Crystal; Case; Method; Remark; Highest temperature of the ALD window (scanned from 50 to 400 °C) [°C]
three-step thermal ALD of Ru (RuCp(CO)2CH3/O₂/H₂) on the Ru(0001) surface; doses: 10 Pa for 2 s then 100 Pa for 10 s then 100 Pa for 10 s, with 5 s purges; a mean-field microkinetic model on r2SCAN+rVV10//rev-vdW-DF2 (worse than guessing on published processes); "this model missed its lab check; the model has no sink for the precursor's carbon, so any that stays limits growth; no sign that the precursor is stable"; 400
Rh(CH₂CHCH₂)₃/O₃ thermal ALD process for Rh on Rh(211); doses: 10 Pa for 2 s then 100 Pa for 10 s, with 5 s purges; a mean-field microkinetic model on rev-vdW-DF2 (worse than guessing on published processes); "this model missed its lab check; every site acts as a step edge in the model; the precursor already loosens a ligand as it lands; the model has no sink for the precursor's carbon, so any that stays limits growth; no sign that the precursor is stable; saturation is unsure, as dense layers rebuild the surface; the precursor may go on decomposing, so the real window may end far lower; the film may be impure"; 400
Ir growth on Ir(111) by thermal ALD with (MeCp)Ir(chd)–NH₃–H₂ cycles; doses: 10 Pa for 2 s then 100 Pa for 10 s then 100 Pa for 10 s, with 5 s purges, chd: 1,3-cyclohexadiene; a mean-field microkinetic model on rev-vdW-DF2 (worse than guessing on published processes); "this model missed its lab check; the model has no sink for the precursor's carbon, so any that stays limits growth; no sign that the precursor is stable; rests on which adsorbates are assumed to crowd each other; the precursor may go on decomposing, so the real window may end far lower; the film may be impure"; 400
molybdenum deposition on the (110) face of Mo by thermal ALD cycles of (η⁵-C5H4Et)2MoH2/O₃; doses: 10 Pa for 2 s then 100 Pa for 10 s, with 5 s purges; a mean-field microkinetic model on RPBE//rev-vdW-DF2 (worse than guessing on published processes); "this model missed its lab check; the precursor already loosens a ligand as it lands; the model has no sink for the precursor's carbon, so any that stays limits growth; no sign that the precursor is stable; saturation is unsure, as dense layers rebuild the surface"; 225